DFT results

1. rhombohedral AlF₃, chlorine substitutional on fluorine (Cl_F): hybrid DFT (HSE06) (remark: further charges may be stable) (+1/+2) thermodynamic transition level above the valence band edge 1.01 eV, (+1/+2) thermodynamic transition level below the conduction band edge 9.51 eV, (0/+1) thermodynamic transition level above the valence band edge 2.30 eV, donor ionization energy (0/+1) 8.22 eV
2. NaBH₄ [P4₂/nmc], strontium substitutional on sodium (Sr_Na): r2SCAN with HSE06 band edges (0/+1) thermodynamic transition level above the valence band edge 6.46 eV, donor ionization energy (0/+1) 1.16 eV, acceptor ionization energy (-1/0) 7.11 eV, (-1/0) thermodynamic transition level below the conduction band edge 0.51 eV
3. cubic perovskite SrSiO₃, nitrogen substitutional on oxygen (N_O): r2SCAN with HSE06 band edges (0/+1) thermodynamic transition level above the valence band edge 1.31 eV, donor ionization energy (0/+1) 3.41 eV, acceptor ionization energy (-1/0) 2.18 eV, (-1/0) thermodynamic transition level below the conduction band edge 2.54 eV
4. wurtzite-stannite Cu₂MgSiSe₄, nitrogen substitutional on selenium (N_Se), at (0, 0.7, 0.34), Wyckoff 2a: hybrid DFT (HSE06) (remark: further charges may be stable) acceptor ionization energy (-1/0) 0.35 eV, (-1/0) thermodynamic transition level below the conduction band edge 1.82 eV
5. La₃CuGeS₇ [P6₃], nitrogen substitutional on sulfur (N_S), 6c lattice site at (0.11, 0.59, 0.73) in reduced coordinates: r2SCAN with HSE06 band edges (remark: further charges may be stable) acceptor ionization energy (-1/0) 0.61 eV, (-1/0) thermodynamic transition level below the conduction band edge 2.09 eV
6. Ba₅Si₂N₆ [P2₁2₁2₁], silicon self-interstitial (Siᵢ): hybrid DFT (HSE06) (0/+1) thermodynamic transition level above the valence band edge 1.72 eV, donor ionization energy (0/+1) 0.76 eV
7. BaY₄Si₅O₁₇ [P2₁/m], antisite yttrium on the barium sublattice (Y_Ba): r2SCAN with HSE06 band edges (0/+1) thermodynamic transition level above the valence band edge 5.73 eV, donor ionization energy (0/+1) 0.91 eV
8. Sn₃TeSe₈ [R-3m], tellurium self-interstitial (Teᵢ): r2SCAN+rVV10 with HSE06 band edges (remark: further charges may be stable) (+1/+2) thermodynamic transition level above the valence band edge 0.26 eV, (+1/+2) thermodynamic transition level below the conduction band edge 0.05 eV, (0/+1) thermodynamic transition level above the valence band edge 0.29 eV, donor ionization energy (0/+1) 0.01 eV